First-principles data

1. Ag4HfMg5 (space group P4/mmm), (110)-oriented surface, film thickness 4.5 Å: PBEsol surface energy 1.1 J/m2
2. Au18PtPd14 (space group C2/m): HSE06 density of states within about 0.4 eV of the Fermi level 0.399 states/eV per atom